DFT results

| compound | symmetry | case | method | remark | result |
|---|---|---|---|---|---|
| Ga3As2Sb | I-4m2 | In substituting for Ga (next to 4 As), 1 in 15 | PW91 | doubtful: it includes the strain energy of another functional's geometry | substitutional energy 0.19 eV |
| InSc5N6 (100) surface | C2/m, no. 12 | 6.8 Å thick film | BLYP | - | valence band maximum below the vacuum level 3.52 eV |